Computed values

MACE-MPA-0 (machine-learned potential) predicts that Bi2InO4F (C2/m) (under biaxial strain of +0.8% in the (001) plane) has an atomic volume of 14.7 A^3/atom.
optB86b-vdW gives SrZn5P4 (P-3m1) a theoretical electronic band gap of 0.00 eV.
WC gives cadmium tin arsenide (Ama2) a ΔH_f of -0.06 eV atom⁻¹. Measurements on CdSnAs2 (I-42d) find a formation enthalpy of -60.7 kJ/mol.
PBEsol predicts that CoCrH6 (R-3) has a magnetization M of 0.38 Bohr magnetons per atom.
r2SCAN+D3(BJ) predicts that demicheleite-(Br) (BiSBr) (Pnma) (+3.6% biaxial strain in the (010) plane) (remark: doubtful) has a direction-averaged hole mass m_h (harmonic mean) of 1.568 m_e.
r2SCAN predicts that InGa4AlSb6 (Pmm2) has a ΔH_f of -0.23 eV atom⁻¹.
HSE06 gives Cu2HgPbSe2Te2 (C2) (uniaxial strain ∥ [001]: -2%) a theoretical electronic band gap of 0.00 eV.
HSE06 gives V3Al (Cmcm) a ΔH_f of -0.25 eV atom⁻¹.
PBEsol gives Co4AsP3Se4 (Cm) a ΔH_f of -0.51 eV atom⁻¹.
r2SCAN predicts that Co8InGeAl6 (Fmmm) (remark: doubtful: it includes the strain energy of another functional's geometry) has a ΔH_f of -0.36 eV atom⁻¹.
MACE-MPA-0+D3(BJ) (machine-learned potential) gives Zn7S3Se4 (Imm2) (under biaxial strain of +0.5% in the (001) plane) an atomic volume of 21.4 A^3/atom.
MACE-MPA-0 (machine-learned potential) gives WRhNi2 (I4/mmm) an atomic volume of 13.0 A^3/atom.